According to PET-OMat-S (machine-learned potential), TaRhNi4 [F-43m] has a vL (polycrystal) of 5.723 km/s, an aggregate shear-wave velocity VS of 3.086 km/s and a ΘD (elastic) of 445.3 K.